Calculated properties

| formula | system | functional | remark | result |
|---|---|---|---|---|
| amorphous Al₂O₃ surface bearing 7.2 OH groups per nm² | WCl5 adsorbed on a full inhibitor layer of acetic acid (bound by AcOH + OH* → C2H3O2* + H2O; 5.4 per nm²), less one molecule per cell,, lateral cell area 1.11 nm², under 10 Pa of gas | transition-state theory on r2SCAN+rVV10 | not checked against measurements; one patch of a glass that a learned potential made; the reference layer relaxed to a lower form; the slab has a lower form; with estimated vibrations | log10 of the equilibrium fractional coverage by the intact molecule at 400 °C, ignoring reactions -3.1 |
| pristine (100) surface of TiN | tetrakis(dimethylamido)hafnium adsorbed on a full inhibitor layer of 3-hexyne (bound by hexyne → C6H9* + ½ H2; 2.8 per nm²), less one molecule per cell,, lateral cell area 1.78 nm², under 10 Pa of gas | transition-state theory on rev-vdW-DF2//r2SCAN+rVV10 | not checked against measurements; its electronic state is in doubt; with estimated vibrations | log10 of the equilibrium fractional coverage by the intact molecule at 250 °C, ignoring reactions -7.7 |
| methylated amorphous SiO₂ with 2.8 × 10¹⁴ Si-CH₃/cm² and 1.4 × 10¹⁴ OH/cm² (SiOCH model) | bis(acetylacetonato)dicarbonylruthenium adsorbed, lateral cell area 1.45 nm², under 10 Pa of gas | transition-state theory on optB88-vdW//r2SCAN+rVV10 | not checked against measurements; one patch of a glass that a learned potential made; the slab may have a lower form | log10 of the equilibrium fractional coverage by the intact molecule at 250 °C, ignoring reactions -3.6 |
| clean W(110) | trichloro(cyclopentadienyl)hafnium adsorbed, lateral cell area 1.13 nm², under 10 Pa of gas | transition-state theory on rev-vdW-DF2//r2SCAN+rVV10 | this method missed its lab check on desorption; the adsorbed molecule has a nearly broken bond | log10 of the equilibrium fractional coverage by the intact molecule at 250 °C, ignoring reactions 0.0 |
| clean Cu(111) | tetrakis(dimethylamido)hafnium adsorbed on a full inhibitor layer of pyrrole (bound by pyrrole → C4H4N* + ½ H2; 4.0 per nm²), less one molecule per cell,, lateral cell area 1.48 nm², under 10 Pa of gas | transition-state theory on r2SCAN+rVV10 | not checked against measurements; the inhibitors move aside, over an unknown barrier; with estimated vibrations | log10 of the equilibrium fractional coverage by the intact molecule at 250 °C, ignoring reactions -6.5 |
| β-Si3N4(0001) with 6.0 OH and 6.0 NH per nm², carrying the product of O-H* + Ru(tmm)(CO)3 → O-Ru(CO)3(tmm·H)* | H2 adsorbed, 1.50 nm² cell, gas at 10 Pa | transition-state theory on ωB97M-V//r2SCAN+rVV10 | not checked against measurements; the slab has a lower form | log10 of the equilibrium fractional coverage by the intact molecule at 250 °C, ignoring reactions -7.5 |
| clean Ru(0001) | methoxo(methyl)bis(methylcyclopentadienyl)hafnium adsorbed on a full inhibitor layer of aniline (bound by aniline → C6H6N* + ½ H2; 1.9 per nm²), lateral cell area 1.57 nm², under 10 Pa of gas | transition-state theory on optB88-vdW//r2SCAN+rVV10 | not checked against measurements; with estimated vibrations | log10 of the equilibrium fractional coverage by the intact molecule at 250 °C, ignoring reactions -4.2 |
| bare Mo(110) | GaCl3 adsorbed on a full inhibitor layer of butanethiol (bound by BuSH → C4H9S* + ½ H2; 5.9 per nm²), 1.54 nm² cell, gas at 10 Pa | transition-state theory on rev-vdW-DF2//r2SCAN+rVV10 | not checked against measurements; with estimated vibrations | log10 of the equilibrium fractional coverage by the intact molecule at 250 °C, ignoring reactions -9.7 |